Calculated properties

1. ScIn3Ga2Al4N10 in C2: r2SCAN mean atomic volume 12 A^3/atom
2. AlB2-type chromium diboride, Al<sub>Cr</sub>, 25% Al doping: PBEsol+DMFT largest local d moment surviving at long times in the paramagnet 1.056 μB, largest instantaneous d-electron local moment 2.147 μB
3. Sr<sub>2</sub>AgPdNi<sub>8</sub> in P-6m2, No. 187: WC (remark: doubtful) net magnetization 0.3 μB/atom
4. UAl<sub>2</sub> (uranium dialuminide) in Fd-3m, No. 227, Sc<sub>U</sub>, 1/8 substitution: PBEsol substitution energy -0.9 eV